Computed values

PBEsol predicts that BiCu2Ga (P-6m2, no. 187) (remark: without LO-TO splitting) has a highest optical phonon frequency at Γ of 247 1/cm.
PBE predicts that a Ga_Pb center (site 2 of 3) in O9Pb3Ti2Zr (P4mm, no. 99) (substituted fraction x = 1/6) (remark: doubtful) has a M_tot per cell of 0.376 μ_B and a largest atomic spin magnetic moment of 0.144 μ_B.
r2SCAN gives S substituting for N (site 1 of 3) in HfTi7N4 (Amm2) (1 in 8) a substitution energy of 1.81 eV.
PBEsol predicts that a Nb_Ta^{×} center (site 4 of 5) in N6NbTa5 (Pm, no. 6) (24-atom supercell) has a DOS within ~0.4 eV of EF of 0.116 states/eV per atom.
rev-vdW-DF2 gives a two-dimensional (2D) nanosheet of Sb2SnTe4 (R-3m, no. 166) (thickness 1 layer) an electron affinity χ of 4.45 eV.
vdW-DF-C09 predicts that a Cl_Se center (4-fold site) in Ag4CsSe3 (P4/mmm, no. 123) (substituted fraction x = 1/12) has a DOS within ~0.4 eV of EF of 0.311 states/eV per atom.
PBE gives Ge2ScBi3Se4Te4 (Pmm2) a mean Bi–neighbor distance (6 nearest neighbors) of 3.027 Å.
PBEsol predicts that the (0001) In4Li5 surface (P-3m1, no. 164) (film thickness 8.8 Å) has an avg. NN distance rNN of 2.851 Å, a film thickness t from the outermost nuclear positions of 7.679 Å and a shortest interatomic distance d_min of 2.817 Å.